DFT results

r2SCAN+rVV10 gives BePbBr4 (space group I41/amd) a net spin moment of 0.00 μB per atom.
r²SCAN gives Ni6FeMn (space group P4/mmm) an E_f of -0.12 eV per atom.
r2SCANh predicts that SnCdGeP2Cl2 (space group P3m1) has a calculated E_gap of 1.54 eV.
r²SCAN predicts that TaNbN2 (space group P-6m2) has an E_f of -1.28 eV per atom.